Computed values

formula & symmetry & case & functional & result \\
\hline
Ge$_{4}$Si$_{11}$C & Cm, monoclinic & - & DFT (PBEsol) & lattice parameter a 16.48 Å; b-axis lattice constant 3.777 Å; c-axis lattice parameter 12.57 Å \\
AlMoW$_{2}$ & Ama2, orthorhombic & - & r2SCAN meta-GGA & lattice parameter a 4.984 Å; b-axis lattice constant 7.006 Å; c-axis lattice parameter 7.005 Å \\
rock-salt hafnium carbide & - & Pd$_{\mathrm{Hf}}$, 12.5% Pd & r2SCAN meta-GGA & lattice parameter a 4.618 Å; mean distance between the dopant and its 6 nearest neighbours 2.329 Å; volume change per atom -1.479 % \\
MnYMg$_{14}$ & P$\bar{6}$m2, hexagonal & Li$_{\mathrm{Mg}}$ (next to 12 Mg), 1 in 42 & DFT (PBEsol) & lattice parameter a 6.394 Å; c-axis lattice parameter 10.14 Å; mean distance between the dopant and its 12 nearest neighbours 3.156 Å; volume change per atom -0.302 % \\
Pd$_{2}$Ca$_{2}$Sr & P4/mbm, tetragonal & Pt$_{\mathrm{Pd}}$, 1 in 12 & r2SCAN meta-GGA & lattice parameter a 7.956 Å; c-axis lattice parameter 4.215 Å; mean distance between the dopant and its 9 nearest neighbours 3.074 Å; volume change per atom -0.374 % \\
CrOF3 & P41 & V substituting for Cr, 1 in 8 & r2SCAN meta-GGA & lattice parameter a 5.165 Å; c-axis lattice parameter 8.888 Å; mean dopant–nearest-neighbour distance 1.543 Å; volume change per atom 0.677 % \\
BaSrGe2 & Pmc21 & - & r2SCAN meta-GGA & lattice parameter a 4.232 Å; b-axis lattice constant 6.326 Å; c-axis lattice parameter 9.195 Å; ρ$_{calc}$ 4.994 g/cc; mean distance to the closest neighbouring atom 2.995 Å; minimum nearest-neighbour distance 2.628 Å \\
CdHgZn2Te4 & Cm & Bi substituting for Hg, 1 in 4 & r2SCAN meta-GGA & lattice parameter a 16.46 Å; b-axis lattice constant 4.457 Å; c-axis lattice parameter 7.796 Å; mean distance between the dopant and its 4 nearest neighbours 3.061 Å; volume change per atom 0.807 % \\